Computed values

Crystal; Symmetry; Functional; Energy above hull (E_hull) [meV atom⁻¹]; Cohesive energy per atom [eV/atom]; Mass density [g/cm3]; DFT+SOC formation energy [eV/atom]
Ba3CeSn2O9; P-3m1; r2SCAN; 1; 5.61; 6.81; -2.795